Simulation summary

SevenNet-0 (machine-learned potential) run on In3NPSb (space group Cm, No. 8), neutral phosphorus antisite on the nitrogen site (PN) (site 2 of 2), 36-atom cell, from the pure elements finished: formation energy = -1.16 eV
r2SCAN+rVV10 run on Ga8TeSe6S (space group P3m1, No. 156), neutral gallium vacancy defect (VGa) (site 6 of 8), 48-atom cell, from the pure elements finished: formation energy = 1.50 eV
r2SCAN+rVV10 run on MnAu5Al intermetallic (space group P4/mmm, No. 123), neutral gold antisite on the manganese site (AuMn), 28-atom cell, from the pure elements finished: formation energy = 0.90 eV
SevenNet-l3i5 (machine-learned potential) run on palladium phosphide sulfide (space group P213, No. 198), neutral phosphorus self-interstitial (P_{i}), 24-atom cell, from the pure elements finished: formation energy = 1.66 eV
HSE06 hybrid DFT run on SnSi7Ge8 (space group P-42m), neutral Si vacancy (site 3 of 4), 32-atom cell, from the pure elements (remark: doubtful: it includes the strain energy of another functional's geometry) finished: formation energy = 3.00 eV
AM05 run on barium silver germanide (Ba4AgGe) (space group C2/c, No. 15), neutral carbon interstitial defect (C_{i}), 24-atom cell, from the pure elements (remark: doubtful: it includes the strain energy of another functional's geometry) finished: formation energy = 1.48 eV
DFT-LDA run on Ti3Nb2Ru6Al intermetallic (space group Pmm2, No. 25), neutral aluminum antisite on the niobium site (AlNb) (site 2 of 2), 24-atom cell, from the pure elements (remark: doubtful: it includes the strain energy of another functional's geometry) finished: formation energy = -1.30 eV
HSE06 hybrid DFT run on Hf2PtAl2 intermetallic (space group P4/mbm, No. 127), neutral aluminum vacancy defect (VAl), 40-atom cell, from the pure elements (remark: doubtful: it includes the strain energy of another functional's geometry) finished: formation energy = 2.95 eV
HSE06 hybrid DFT run on Si2Te3, neutral Te-on-Si antisite (4-fold site) in a sheet, 30-atom cell, Si-rich (remark: doubtful: it includes the strain energy of another functional's geometry) finished: formation energy = 1.30 eV
r2SCAN+D3(BJ) run on VS2N3Br2 (space group P-1, No. 2), neutral xenon interstitial defect (Xe_{i}), 32-atom cell, from the pure elements finished: formation energy = 1.44 eV
DFT (PBEsol) run on AlTiTaO6 (space group P42nm), neutral Al vacancy, 36-atom cell, from the pure elements (remark: doubtful) finished: formation energy = 12.08 eV
DFT (PBEsol) run on strontium hafnate (space group R-3c, No. 167), neutral strontium antisite on the hafnium site (SrHf), 40-atom cell, from the pure elements finished: formation energy = 8.80 eV
SOGGA run on tantalum nickel phosphide (TaNiP) (space group Pnma, No. 62), neutral tantalum vacancy defect (VTa), 24-atom cell, from the pure elements (remark: doubtful: it includes the strain energy of another functional's geometry) finished: formation energy = 1.98 eV
PET-MAD-S 1.6 (machine-learned potential) run on barium silver arsenide (Ba2Ag6As5) (space group I4/mmm, No. 139), neutral arsenic vacancy defect (VAs) (site 1 of 3), 26-atom cell, from the pure elements finished: formation energy = 1.01 eV
r2SCAN meta-GGA run on MgHfRhGa intermetallic (space group F-43m, No. 216), neutral hydrogen interstitial defect (H_{i}), 32-atom cell, from the pure elements finished: formation energy = -0.02 eV
DFT (PBEsol) run on Sn3SiGe4 (space group Cm, No. 8), neutral germanium vacancy defect (VGe) (site 1 of 8), 48-atom cell, from the pure elements (remark: doubtful: a label or description may not fit the structure that was computed) finished: formation energy = 2.40 eV